DFT results

Q: What does MACE-MPA-0 (machine-learned potential) give for CoAgCu in Imm2, no. 44 (6 GPa)?
A: The volume is 13.2 Å³ per atom.

Task: estimate the rigid-ion Morse (force field) result for ZrTi3O8 in C2/m, no. 12 (12 GPa).
Answer: volume 10.5 Å³ per atom